Computed values

When SnGeTiO6 (space group P312) is calculated with DFT (PBEsol), the bulk modulus B is 208 GPa.
We ran DFT (PBEsol) on BaScGa (space group #129) and found that its bulk modulus B is 35 GPa.
We ran DFT (PBEsol) on BaSr₂S₃ (space group #71) and found that its bulk modulus B is 41 GPa.
When Zr₃InN (space group #47) is calculated with DFT (PBEsol), the bulk modulus B is 127 GPa.
When InAsO₃ (space group #160) is calculated with DFT (PBEsol), the bulk modulus B is 82 GPa.
We ran Stillinger-Weber (force field) on Hg5Se3Te2 (space group R3m) and found that its bulk modulus B is 47 GPa.
When Cd₃HgS₃Se (space group #38) is calculated with MACE-MPA-0 (machine-learned potential), the bulk modulus B is 47 GPa.
We ran DFT (PBEsol) on TiIrZnAl (space group #216) and found that its bulk modulus B is 184 GPa.
When CoPt₂Ni (space group #10) is calculated with DFT (PBEsol), the bulk modulus B is 254 GPa.
When TiNbSnC (space group #186) is calculated with PET-MAD-S 1.6 (machine-learned potential), the bulk modulus B is 126 GPa.
When RuNi₂Al₃ (space group #123) is calculated with r2SCAN meta-GGA, the bulk modulus B is 187 GPa.
We ran SevenNet-l3i5 (machine-learned potential) on Ba₂SbZnN (space group #123) and found that its bulk modulus B is 36 GPa.
We ran DFT (PBEsol) on YHfGe (space group #129) and found that its bulk modulus B is 92 GPa.
When Ga₂AlAs₃ (space group #21) is calculated with GFN1-xTB (tight binding), the bulk modulus B is 59 GPa.
We ran PET-OMAD-S (machine-learned potential) on Mg₄CdS₅ (space group #119) and found that its bulk modulus B is 57 GPa.
When ScTiRh (space group #129) is calculated with PET-OMAD-S (machine-learned potential), the bulk modulus B is 103 GPa.